Calculated properties

AgMg<sub>2</sub>AlS<sub>4</sub> [I-42m], holes in the valence band / HSE06+SOC / thermoelectric power (TEP) at 300 K with doping of 1e+18 per cubic centimetre 701 μV/K / thermoelectric power (TEP) at 300 K with doping of 1e+19 per cubic centimetre 503 μV/K / thermoelectric power (TEP) at 300 K with doping of 1e+20 per cubic centimetre 308 μV/K / thermoelectric power (TEP) at 300 K with doping of 1e+21 per cubic centimetre 134 μV/K
SrMn<sub>3</sub>(CO<sub>3</sub>)<sub>4</sub> [R32] / HSE / high-frequency relative permittivity 2.86 / refractive index (RI) 1.69 / birefringence 0.188 / below-gap reflectance 0.066 / α<sub>e</sub> 20.9 Å³ per formula unit
WSe<sub>2</sub> [P6<sub>3</sub>mc], n-type carriers / r2SCAN+SOC (remark: The undoped crystal's own electrons and holes change the coefficient by 10 μV/K or more up to 10¹⁸ per cm³ at 900 K, and the second set's often at heavier doping and lower temperature too. Those values hang on the gap, and on giving electrons and holes the same relaxation time. r2SCAN usually makes a gap too narrow. HSE06 gives these bands a gap of 1.46 eV) / thermoelectric power (TEP) at 300 K with doping of 1e+18 per cubic centimetre -571 μV/K / thermoelectric power (TEP) at 300 K with doping of 1e+19 per cubic centimetre -374 μV/K / thermoelectric power (TEP) at 300 K with doping of 1e+20 per cubic centimetre -186 μV/K / thermoelectric power (TEP) at 300 K with doping of 1e+21 per cubic centimetre -70 μV/K
InGa<sub>2</sub>F<sub>9</sub> [P321] / r²SCAN (remark: signs depend on the cell's orientation) / piezoelectric charge constant (d<sub>11</sub>) 3.8 pC/N / piezoelectric charge constant (d<sub>14</sub>) -1.1 pC/N
LaCuMgSe<sub>3</sub> [P2<sub>1</sub>/m] / r²SCAN (remark: without LO-TO splitting) / highest Γ-point phonon frequency 247 cm⁻¹
MgInGaF<sub>6</sub> [P312] / r²SCAN / vib. free energy (50 K) 49 meV per atom / vib. free energy (100 K) 46 meV per atom / vib. free energy (200 K) 31 meV per atom / vib. free energy (298 K) 7 meV per atom / vib. free energy (600 K) -105 meV per atom / vib. free energy (1000 K) -311 meV per atom
Ti<sub>2</sub>Sn<sub>3</sub>O<sub>10</sub> [Cmm2] / r²SCAN (remark: signs depend on the cell's orientation) / second-order non-linear optical coefficient d32 0.19 pm/V / second-order non-linear optical coefficient d33 -0.03 pm/V / second-order non-linear optical coefficient d31 -0.03 pm/V
CrVMoO7 [P-1] / HSE / high-frequency relative permittivity 4.02 / refractive index (RI) 2.00 / birefringence 0.132 / below-gap reflectance 0.112 / α<sub>e</sub> 16.7 Å³ per formula unit